Computed values

Be3ZnO4 (I-42m) (+0.5% biaxial strain in the (001) plane) was studied in PBEsol, where its min. optical phonon freq. at Γ (imag. as negative) equals 245.1 1/cm, its mean high-frequency relative permittivity equals 3.483, its direction-averaged n(0) equals 1.866 and its Δn (ne − no) equals -0.005.